hexagonal Mg2PCl (#187); DFT-PBEsol; V/N: 22.4 Å^3/atom
L12 AuCu3; PW91; min. optical phonon freq. at Γ (imag. as negative): 128.4 cm⁻¹
monoclinic HfPtS2Se2 (#10); DFT (LDA); direction-averaged hole mass m_h (harmonic mean): 0.478 m_e
orthorhombic barium silver tin sulfide BaAg2SnS4 (#23), -0.5% biaxial strain in the (001) plane; DFT-PBEsol (remark: doubtful: the gap is so narrow that the bands may be inverted); conduction-band effective mass: 0.30 m_e
orthorhombic GaAlNAs (#25), +1.5% uniaxial strain along [100]; PET-OMat-S (machine-learned potential); V/N: 16.7 Å^3/atom
LiNaO (P4/nmm), -1.6% biaxial strain in the (001) plane; GW (G0W0@LDA); calculated direct band gap: 6.103 eV
orthorhombic lithium carbide LiC (#71), +2% biaxial strain in the (001) plane; DFT-PBE; elastic strain energy: 3.487 meV/atom; average in-plane stress (tensile positive): 2.302 GPa
hexagonal TaMoCo6 intermetallic (#187); DFT (r2SCAN); ρ: 11.46 g cm⁻³; average nearest-neighbor distance: 2.459 Å; unit-cell parameter a: 5.087 Å; cell parameter along the c axis: 4.077 Å; Mo-site bond length averaged over the 12 nearest neighbours: 2.542 Å